Compound; Space group; Case; Theory; Remark; Result
Sc2In3Ga3O12; R3; -; RPBE; doubtful; hole mass (harmonic mean over directions) 2.411 m_e
SnGeSi2O8; Pmmm; +1% biaxial strain in the (001) plane; PET-MAD-S 1.6 (machine-learned potential); -; "energy relative to the unstrained cell 4.138 meV/atom; mean in-plane stress, positive in tension 6.969 GPa"